Simulation summary

DD-r²SCAN run on HfO2 (space group Pca21), Al on Hf's site next to Si on Hf's site, in its lowest form at each charge (remark: not checked against measurements) finished: lowest principal value of the elastic dipole (positive if it expands the crystal) (charge -1, Fermi level at the valence band top) = -14.1 eV, middle principal value of the elastic dipole (positive if it expands the crystal) (charge -1, Fermi level at the valence band top) = 4.7 eV, highest principal value of the elastic dipole (positive if it expands the crystal) (charge -1, Fermi level at the valence band top) = 13.3 eV
HSE06 on r²SCAN+rVV10 geometries run on antipolar o-HfO₂ (Pbca) with 6.25% of cation sites occupied by La and 6.25% by V, zero pressure, one Hf₂₈La₂V₂O₆₄ SQS (remark: not checked against measurements) finished: calculated band gap (counting any defect levels) = 2.88 eV
LAK on r²SCAN geometries run on P-4m2 Si₃Ge with 1.9×10²⁰ Ga atoms/cm³ occupying 0.521% of the Si positions, ordered alloy host, neutral dopants in a periodic supercell, site with 2 Si and 2 Ge neighbors, lattice fixed at undoped r2SCAN values, C2v site, without spin-orbit coupling (remark: the same calculation in HSE06 missed its lab check; another form is close in energy, and other methods may prefer it) finished: optical effective mass (undoped host with as many holes in rigid bands) = 0.328 m_e, unscreened plasma energy (undoped host with as many holes in rigid bands) = 0.890 eV
DD-RSH-CAM run on C-type La₂O₃, Kᵢ (remark: this charge state isn't settled) finished: distance from the K atom to its nearest neighbour, O (charge +1) = 2.59 Å, distance from the K atom to its nearest neighbour, O (charge 0) = 2.57 Å